Calculated properties

bixbyite In2O3 (Ia-3), Ge on In's site next to interstitial F, charge +1, spin 1/2, on the In site with 6 O at a mean 2.18 Å, about C1 symmetry, nucleus: In with 6 O at 2.12 to 2.31 Å, 4.45 Å from the atom with the most spin
functional: hybrid DFT (HSE06)
remark: a lower, rearranged state exists; the isotropic part lacks core polarization
isotropic ¹¹⁵In hyperfine coupling a: -37.3 MHz
axial ¹¹⁵In hyperfine coupling b (A∥ = a + 2b): 3.26 MHz